Task: estimate the r²SCAN+rVV10 result for tetragonal (P42/nmc) ZrO$_{2}$:Li with Li at a cation-site fraction of 6.25% and compensating V_O at an O-site fraction of 4.69% (stress-free, one quasi-random Zr30Li2O61 cell).
Answer: average effective coordination number of Li 4.1, average first-shell bond length of Li 2.030 Å, average effective coordination number of Zr 6.7, average first-shell bond length of Zr 2.150 Å, average effective coordination number of O 3.5 and average first-shell bond length of O 2.148 Å